First-principles data

crystal  space group  functional  DOS near E$_F$ (about ±0.2 eV) [states/eV per atom]  Voigt–Reuss–Hill shear modulus [GPa]  aggregate Young's modulus Y (VRH) [GPa]  Poisson's ratio (Voigt–Reuss–Hill average)
WHfS$_2$Se$_2$  No. 8  r2SCAN+rVV10  0.504  29.16  70.98  0.217